Q: What does RPBE//r2SCAN+rVV10 give for the etch step (*O)3Si(OH) + HCl(g) → (*O)2SiCl(OH) + *OH (HCl breaking the Si-O back bond) on amorphous SiO2 with 1.4 free OH per nm² (at the Si that starts bonded to O at 1.62, O at 1.63, O at 1.65 and O at 1.66 Å, whose 1.66 Å bond breaks, 1.45 nm² cell) (remark: r2SCAN+rVV10 missed its lab check on barriers; one patch of a glass that a learned potential made; one site of one small amorphous model; the surface is metastable, as it has a lower form)?
A: The E_a (from the adsorbed state) is 0.94 eV, the saddle-point energy relative to the separated-reactant asymptote is 0.89 eV and the E_a (reverse) is 1.44 eV.